{"formula": "clean NiAl(110)", "case": "ordered monolayer of the thiol C12H26S (R-SH → RS* + ½ H2, R = dodecyl), coverage 4.33 molecules nm⁻², 1 per surface cell", "xc": "rev-vdW-DF2", "number of gauche torsions along the tails, Ng [per cell]": 0, "mean molecule–substrate bond count [per molecule]": 2, "bond length between the molecule's anchoring S atom and the substrate Ni [Å]": 2.27, "bond length between the molecule's anchoring S atom and the substrate Al [Å]": 2.36}
{"formula": "clean alpha-Al2O3 (1-102)", "case": "ordered monolayer of the phosphonic acid C12H27O3P (R-PO(OH)2 → RPO3H* + H*, R = dodecyl, H* on a surface anion), coverage 2.74 molecules nm⁻², 2 per surface cell", "xc": "rev-vdW-DF2", "remark": "protons moved, so the layer isn't quite the equation's product", "number of gauche torsions along the tails, Ng [per cell]": 0, "mean molecule–substrate bond count [per molecule]": 2, "mean O_ads–Al_surf bond length [Å]": 1.83}